Simulation summary

1. rhombohedral TiMo7 in R-3m: BEEF-vdW DOS near E_F (about ±0.4 eV) 0.568 states/eV per atom
2. InNiBi in F-43m, Al substituting for Ni, 1 in 8: TM DOS near E_F (about ±0.4 eV) 0.482 states/eV per atom
3. tetragonal ordered Cd0.2Zn0.8O in I-4, P_O (next to 1 Cd and 3 Zn), sublattice concentration 1/15: r2SCAN+D4 M_tot per cell 1 Bohr magnetons, largest on-site spin moment 0.344 Bohr magnetons
4. Mg4RhAu2Ag in R-3m, neutral Mg vacancy (next to 1 Ag, 4 Au, 6 Mg and 3 Rh), 32-atom cell: DFT (r2SCAN) average outward relaxation of the first-neighbor shell around the defect -0.200 angstrom, maximum host-atom displacement 2.615 angstrom
5. tetragonal ScRh2Pt in P4/mmm, Zr_Sc, sublattice concentration 1/8: DFT-PBEsol ΔE_sub -0.3 eV
6. orthorhombic Ca2IrPd3Ga4 in C222, Cd_Ga (site 1 of 3), sublattice concentration 1/12: DFT (r2SCAN) DOS near E_F (about ±0.4 eV) 0.398 states/eV per atom
7. tetragonal NaAuC2 in P4/mmm, (110) surface plane, 5.3 Å thick layer: DFT (LDA) VBM depth below vacuum 5.7 eV
8. A15 Ti3Au, In_Ti, sublattice concentration 1/24: hybrid DFT (HSE06) DOS near E_F (about ±0.4 eV) 0.672 states/eV per atom
9. cubic rubidium hexafluorosilicate in Fm-3m, (110) surface plane, 8.9 Å thick layer: CHGNet 0.3.0 (machine-learned potential) surface energy per unit area 0.2 J m⁻²
10. tetragonal MnNi3Zn2 in P4/mmm, Al_Zn, sublattice concentration 1/8: PET-OMat-S (machine-learned potential) ΔE_sub -0.8 eV
11. Fe4Zn3, (001) film, roughly 10 Å in thickness, a {100} face of the cubic parent, outermost zinc substituted with mercury: WC DOS near E_F (about ±0.2 eV) 0.954 states/eV per atom, degree of spin polarisation around E_F -20.92 %, largest on-site spin moment 2.306 Bohr magnetons
12. orthorhombic Cu2InGaO4 in Imm2, S_O (site 4 of 4), sublattice concentration 1/16: TM (remark: doubtful: it includes the strain energy of another functional's geometry) ΔE_sub 2.5 eV
13. trigonal GaAl2P3 in P31m, (10-10) surface plane, 17.3 Å thick layer: hybrid DFT (HSE06) VBM depth below vacuum 6.0 eV
14. rhombohedral Ta7Mo in R-3m: DFT-PBEsol bulk modulus B_0 216 GPa
15. hexagonal SrHOI in P63mc, (11-20) surface plane, 6.3 Å thick layer: hybrid DFT (HSE06) calculated energy band gap 4.8 eV
16. hexagonal YFe3Ni2 in P6/mmm, Y_Fe^{0}, 36-atom cell, chemical potentials of the pure elements: r2SCAN+rVV10 defect formation energy 1.7 eV
17. rhombohedral Rh3Sn4 in R-3m, Cu_Rh (next to 2 Rh and 6 Sn), sublattice concentration 1/12: DFT (r2SCAN) ΔE_sub 0.6 eV
18. SrLa5Ag6 in Cmmm, (010) surface, 8.0 Å film: hybrid DFT (HSE06) (remark: doubtful: it includes the strain energy of another functional's geometry) surface energy per unit area 0.8 J m⁻²
19. monoclinic ScIn2Al3N6 in Cm, Hg_Al (site 2 of 3), sublattice concentration 1/9: DFT (r2SCAN) M_tot per cell 0.999 Bohr magnetons, largest on-site spin moment 0.283 Bohr magnetons
20. rhombohedral bismuth selenide in R-3m, Pt_Bi, sublattice concentration 1/14: PET-OMat-S (machine-learned potential) (remark: doubtful: it includes the strain energy of another functional's geometry) ΔE_sub 1.1 eV
21. tetragonal Zr4NO in I41md, (110) surface plane, 8.0 Å thick layer: DFT (r2SCAN) calculated energy band gap 0.0 eV
22. orthorhombic magnesium orthosilicate in Cmc21: DD-r2SCANH calculated maximum gap around the Fermi energy 8.776 eV, calculated E_LUMO − E_HOMO 8.776 eV [lab value: Mg2SiO4 (forsterite, Pnma): band gap 8.7 eV (300 K, normal-incidence specular reflectance)]
23. L12 Fe3Pt, W_Pt, sublattice concentration 1/8: PBEsol+DMFT max. long-lived d moment (PM state) 1.829 Bohr magnetons, instantaneous d-shell moment (maximum over sites) 2.419 Bohr magnetons
24. FeTi2O5 in Cmcm: DFT-PBEsol magnetic moment per atom 0.5 μ_B/atom